## ZnInGaO4 (indium gallium zinc oxide) (space group R3m, No. 160), Mn atom occupying a Zn lattice site, ordered model, charge +1, 4 unpaired electrons, no free-carrier scattering, 1e20 defects/cm³
HSE06 (partly with r2SCAN force constants) + T-matrix and Boltzmann transport results
remark: the same calculation in r2SCAN missed its lab check on dopants that give free carriers; leaves out scattering by the defect's spin or reorientation; the real, disordered material conducts heat much less well
average inverse relaxation time for phonon-defect scattering at 0.5 THz (mass term only): 0.00013 ns⁻¹
average inverse relaxation time for phonon-defect scattering at 1 THz (mass term only): 0.0022 ns⁻¹
average inverse relaxation time for phonon-defect scattering at 1.5 THz (mass term only): 0.013 ns⁻¹
average inverse relaxation time for phonon-defect scattering at 2 THz (mass term only): 0.047 ns⁻¹
average inverse relaxation time for phonon-defect scattering at 3 THz (mass term only): 0.55 ns⁻¹
average inverse relaxation time for phonon-defect scattering at 4 THz (mass term only): 2.6 ns⁻¹